First-principles data

r²SCAN+D3(BJ) gives trigonal Sn3Pt2Se10 (P-3m1) (on the lattice of Sn3Pt2S10) a mean nearest-neighbour distance of 2.576 Å and a mean Se-site bond distance (CN = 3) of 2.578 Å. PBEsol gives monoclinic Ni2VPO7 (Cm) (spins 120° spiral) a mean nearest-neighbour distance of 1.683 Å. PBEsol gives Fe3Ir2PdNi6 (Pmm2) (+2.4% biaxial strain in the (001) plane, other dimensions held) a mean nearest-neighbour distance of 2.542 Å, a minimum distance from Ni to its nearest neighbors of 2.484 Å and a maximum first-shell bond length around nickel of 2.656 Å. r²SCAN+D3(BJ) gives cubic NS2 (Im-3) (remark: doubtful: two programs disagree under rev-vdW-DF2) a mean nearest-neighbour distance of 1.540 Å. rVV10 predicts that monoclinic C3H9IGe (P2_1/m) (on the lattice of C3H9ISn) has a mean nearest-neighbour distance of 1.269 Å and a mean Ge-site bond distance (CN = 3) of 1.969 Å. r2SCAN gives cubic TiIrCuIn (F-43m) (+1.6% biaxial strain in the (111) plane, other dimensions held) a mean nearest-neighbour distance of 2.709 Å, a minimum distance from Cu to its nearest neighbors of 2.718 Å and a maximum first-shell bond length around copper of 2.763 Å. PBEsol predicts that tetragonal CrIr5As (P4/mmm) (on the lattice of CrPt5As) has a mean nearest-neighbour distance of 2.625 Å and a first-shell ⟨d⟩ at the Ir site of 2.694 Å. PBEsol predicts that orthorhombic MnFe3PtCo (Pmm2) (on the lattice of MnFe3PtPd) has a mean nearest-neighbour distance of 2.499 Å and a mean Co-site bond distance (CN = 12) of 2.567 Å. r2SCAN predicts that orthorhombic AgTaNbSb3 (I2_12_12_1) (on the lattice of CuTaNbSb3) has a mean nearest-neighbour distance of 2.782 Å and a mean Ag-site bond distance (CN = 8) of 2.787 Å. PBEsol gives tetragonal Lu4BiSbS4 (P4/mmm) (on the lattice of Gd4BiSbS4) a mean nearest-neighbour distance of 2.821 Å and a mean Lu-site bond distance (CN = 4) of 2.603 Å. r2SCAN gives hexagonal silicon dioxide (P6_222) (+1.6% uniaxial strain along [0001], other dimensions held) a mean nearest-neighbour distance of 1.615 Å, a minimum distance from O to its nearest neighbors of 1.615 Å and a maximum first-shell bond length around oxygen of 1.615 Å. PBEsol predicts that rhombohedral In2PbFeCl6 (R-3) (-2.4% uniaxial strain along [11-20], other dimensions held) has a mean nearest-neighbour distance of 2.587 Å, a minimum distance from In to its nearest neighbors of 3.098 Å and a maximum first-shell bond length around indium of 3.226 Å. PBEsol predicts that tetragonal FeCo2Ni (I4/mmm) (on the lattice of FePt2Ni) has a mean nearest-neighbour distance of 2.627 Å and a mean Co-site bond distance (CN = 12) of 2.649 Å. HSE06+D3 predicts that tetragonal carbon ditelluride (P4_2/mnm) (remark: doubtful: two programs disagree under rVV10) has a mean nearest-neighbour distance of 1.896 Å, a c of 4.843 Å and a first-shell ⟨d⟩ at the Te site of 1.896 Å. r²SCAN+D3(BJ) gives downeyite (selenium(IV) oxide) (+2.25% shear strain between [110] and [001]) a mean nearest-neighbour distance of 1.695 Å, a minimum distance from Se to its nearest neighbors of 1.639 Å and a maximum first-shell bond length around selenium of 1.808 Å. r2SCAN predicts that orthorhombic cadmium(II) fluoride (Pnma) (on the lattice of CaF2) has a mean nearest-neighbour distance of 2.296 Å and a mean Cd-site bond distance (CN = 7) of 2.338 Å.